DFT results

- In1 Na1 Se1 Te1 [Cc, no. 9]: r2SCAN+SOC magnitude of the valence-band spin splitting 35 meV, linear spin-splitting coefficient for holes 0.39 eV Å, spin splitting of the conduction band 6 meV, conduction-band spin-splitting coefficient α 0.30 eV Å
- CaPtCl6 [C2/c]: r2SCAN+rVV10 E_above_hull 0.0 meV/atom, cohesive energy E_c 3.50 eV atom⁻¹, D_calc 3.88 g/cc, E_form (SOC) -1.482 eV atom⁻¹
- Cu1 Ir1 Mg1 Zn1 [Pmmm, no. 47]: DFT (r2SCAN) (remark: metallic, and in good metals electrons carry most of the heat) K/μ 2.22, longitudinal sound velocity v_L 4.78 km s⁻¹, transverse sound velocity 2.53 km s⁻¹, average sound velocity 2.83 km s⁻¹, Debye temperature θ_D 352 K, minimal lattice thermal conductivity (k_min) 0.95 W/(m K)
- Ag2 Al7 Ca2 La1 [R-3m, no. 166]: DFT (r2SCAN) closest Ag–Al contact distance 2.71 Å, minimum Al–Al interatomic distance 2.76 Å, closest Ca–Al contact distance 3.25 Å, closest La–Ag contact distance 3.25 Å
- Cu1 Er1 In1 [P-62m, no. 189]: DFT (r2SCAN) C11 150 GPa, C12 41.2 GPa, C13 75.9 GPa, C33 102 GPa, C44 72.1 GPa
- Al1 V1 W4 [C2/m, no. 12]: DFT (r2SCAN) plasma frequency 3.84 eV, Fermi velocity v_F (rms) 4.56 ×10⁵ m/s, ρ_0 × λ 15.9 ×10⁻¹⁶ Ω m², minimum plasma energy ħω_p 3.36 eV, plasma frequency along the direction where it is highest 4.25 eV, resistivity scaling figure of merit ρλ for the best axis 13.2 ×10⁻¹⁶ Ω m²
- Ag1 In5 S8 [P-42m, no. 111]: r2SCAN+rVV10 E_above_hull 64 meV/atom, cohesive energy E_c 3.60 eV atom⁻¹, D_calc 4.43 g/cc [measured: Ag0.5In2.5S4 (alloy, spinel, Fd-3m): density = 4.92 g/cm³ (X-ray density)]
- C1 Mo1 N1 Ta1 [Imm2, no. 44]: DFT (r2SCAN) shear modulus of elasticity 265 GPa, Young's modulus of elasticity 638 GPa, Poisson ratio 0.20, D_calc 11.9 g/cc, bulk modulus −V(∂P/∂V) 358 GPa, universal anisotropic index 0.06
- CsVP2O7 [P21/c]: r2SCAN+U electron effective mass 9.10 m₀
- Hf1 N6 Ti4 [Cmcm, no. 63]: DFT (r2SCAN) zz component of the Hf electric-field-gradient tensor in its principal axis system 36.6 ×10²¹ V/m², asymmetry parameter of the electric field gradient at Hf 0.87, abs(C_Q) for Hf 2979 MHz, position of the highest-frequency peak in the hafnium NQR spectrum 587 MHz
- Na2AmIO6 [R-3]: hybrid DFT (HSE06) calculated E_g 2.72 eV
- Ge1 Sb1 V6 [Pm-3, no. 200]: DFT (r2SCAN) C11 332 GPa, C12 122 GPa, C44 64.8 GPa